r2SCAN run on AcAlTeO6 (P-31c) finished: effective mass of holes in the a–b plane = 2.7 mₑ, effective mass of holes in the c direction = 4.5 mₑ
r2SCAN+rVV10 run on BeTe (P-3m1) finished: effective mass of holes in the a–b plane = 0.48 mₑ, effective mass of holes in the c direction = 2.6 mₑ
r2SCAN run on Zn4O(AsO4)2 (P21/c) finished: mh* along b = 1.1 mₑ, hole eff. mass (13° from c) = 19 mₑ, effective hole mass along a direction tilted 13° from the normal to the b–c plane = 26 mₑ
r2SCAN+rVV10 run on C3H14F5N (P-1) finished: effective hole mass along a direction 22 degrees from the crystallographic b axis = 6.7 mₑ, effective mass of holes at 13° to the a-axis = 9.5 mₑ, hole eff. mass (11° from [11−1]) = 37 mₑ
r2SCAN+rVV10 run on Rb2NaYCl6 (P21/c) finished: mh* (⊥ ab plane) = 3.9 mₑ, mh* along b = 7.0 mₑ, mh* along a = 7.1 mₑ
r2SCAN+U+rVV10 run on NaTl3MnCl6 (R-3c) finished: effective mass of holes in the a–b plane = 2.8 mₑ, effective mass of holes in the c direction = 8.1 mₑ
r2SCAN+rVV10 run on C6H10Cl2N4 (P21/c) finished: mh* along b = 2.0 mₑ, hole eff. mass (3° from [10−1]) = 3.0 mₑ, effective hole mass along a direction tilted 24° from the normal to the b–c plane = 5.1 mₑ
r2SCAN+U run on CoPdTeO6 (P-31c) finished: effective mass of holes in the a–b plane = 4.0 mₑ, effective mass of holes in the c direction = 2.3 mₑ
r2SCAN+rVV10 run on RaBiBS4 (C2/m) finished: mh* along b = 0.62 mₑ, hole eff. mass (5° from [10−1]) = 1.3 mₑ, mh* (29° from c*) = 8.5 mₑ
r2SCAN run on Ba3Lu2UO9 (P-3m1) finished: effective mass of holes in the a–b plane = 1.7 mₑ, effective mass of holes in the c direction = 2.2 mₑ
r2SCAN+rVV10 run on Rb2Pb2USe6 (C2/m) finished: mh* along b = 0.73 mₑ, mh* along a = 0.81 mₑ, mh* (⊥ ab plane) = 15 mₑ
r2SCAN run on SrMg2(PO4)2 (P-3) finished: effective mass of holes in the a–b plane = 27 mₑ, effective mass of holes in the c direction = 4.1 mₑ
r2SCAN run on NaScSiS4 (P21/m) finished: mh* along b = 0.42 mₑ, mh* (10° from c*) = 6.9 mₑ, effective mass of holes at 10° to the a-axis = 12 mₑ
r2SCAN+rVV10 run on C12H16B2CaO6 (P-1) finished: mh* along a = 7.7 mₑ, effective hole mass along a direction 6 degrees from the crystallographic b axis = 21 mₑ, mh* (6° from c*) = 48 mₑ
r2SCAN+U run on Cs2RbMnO4 (Imm2) finished: mh* along a = 5.1 mₑ, effective mass of holes in the c direction = 16 mₑ, mh* along b = 22 mₑ
r2SCAN+rVV10 run on Bi2Se2S (R-3m) finished: effective mass of holes in the a–b plane = 0.31 mₑ, effective mass of holes in the c direction = 0.46 mₑ